PrMo2Si2C (space group P4/mmm)
functional: r²SCAN+rVV10, for the best-conducting or the mean polarisation
remark: above a zero of ε1 at 1.11 eV that is too damped to count
first plasmon energy E_p (best-conducting or mean polarisation): 17.44 eV

MnCuAl2 (space group P4/mmm)
functional: r²SCAN, for the best-conducting or the mean polarisation
remark: above a zero of ε1 at 1.76 eV that is too damped to count
first plasmon energy E_p (best-conducting or mean polarisation): 17.63 eV

Pr5Bi4Te (space group I4/m)
functional: r²SCAN, for the best-conducting or the mean polarisation
first plasmon energy E_p (best-conducting or mean polarisation): 0.75 eV

KBa4O5 (space group Immm), wavelength: 633, thickness: 10
functional: PBEsol, for the best-conducting or the mean polarisation
first plasmon energy E_p (best-conducting or mean polarisation): 1.39 eV

Ti5Os (space group Cmmm)
functional: r²SCAN, for the best-conducting or the mean polarisation
remark: above a zero of ε1 at 1.11 eV that is too damped to count
first plasmon energy E_p (best-conducting or mean polarisation): 9.74 eV

TiTeS (space group P2_1/m)
functional: r²SCAN+D4, for the best-conducting or the mean polarisation
remark: above a zero of ε1 at 0.28 eV that is too damped to count
first plasmon energy E_p (best-conducting or mean polarisation): 6.51 eV

ZrTi2Bi (space group Cmcm)
functional: r²SCAN+rVV10, for the best-conducting or the mean polarisation
remark: above a zero of ε1 at 0.83 eV that is too damped to count
first plasmon energy E_p (best-conducting or mean polarisation): 16.65 eV

cubic Laves phase SrPt2
functional: r²SCAN, for the best-conducting or the mean polarisation
remark: above a zero of ε1 at 1.13 eV that is too damped to count
first plasmon energy E_p (best-conducting or mean polarisation): 11.94 eV

YGe2 (space group Cmmm), wavelength: 633, thickness: 10
functional: PBEsol, for the best-conducting or the mean polarisation
remark: above a zero of ε1 at 1.35 eV that is too damped to count
first plasmon energy E_p (best-conducting or mean polarisation): 15.53 eV

Ca3Pd2Ga2 (space group Pbcm), wavelength: 633, thickness: 10
functional: PBEsol, for the best-conducting or the mean polarisation
remark: above a zero of ε1 at 3.49 eV that is too damped to count
first plasmon energy E_p (best-conducting or mean polarisation): 11.48 eV

Mg3HfPt4 (space group Pmma)
functional: r²SCAN, for the best-conducting or the mean polarisation
remark: above a zero of ε1 at 0.64 eV that is too damped to count
first plasmon energy E_p (best-conducting or mean polarisation): 14.57 eV

1T-TaTe2 (space group P-3m1)
functional: r²SCAN, for the best-conducting or the mean polarisation
remark: above a zero of ε1 at 2.10 eV that is too damped to count
first plasmon energy E_p (best-conducting or mean polarisation): 18.65 eV

Zr2RhCu (space group P21/m)
functional: r²SCAN, for the best-conducting or the mean polarisation
remark: above a zero of ε1 at 1.58 eV that is too damped to count
first plasmon energy E_p (best-conducting or mean polarisation): 14.48 eV

Zr5Rh2 (space group C2/c)
functional: r²SCAN, for the best-conducting or the mean polarisation
remark: above a zero of ε1 at 2.93 eV that is too damped to count
first plasmon energy E_p (best-conducting or mean polarisation): 14.64 eV

Nb5SiB2 (space group I4/mcm)
functional: r²SCAN, for the best-conducting or the mean polarisation
remark: above a zero of ε1 at 0.47 eV that is too damped to count
first plasmon energy E_p (best-conducting or mean polarisation): 21.49 eV

Pd5Ga2Ge (space group Pbam)
functional: r²SCAN, for the best-conducting or the mean polarisation
remark: above a zero of ε1 at 3.44 eV that is too damped to count
first plasmon energy E_p (best-conducting or mean polarisation): 17.52 eV